Computed values

The (001) surface of Ti10Ga3Sb3 (Fmm2) was studied in learned potential, on a structure that it relaxed and DFT didn't, where its adsorption energy of CO by a learned potential, on a structure that it relaxed and DFT didn't equals -3.41 eV.
The (20-21) surface plane of Pt2Sn3 (P63/mmc) was studied in r2SCAN+rVV10, where its surface energy equals 1.11 J/m2.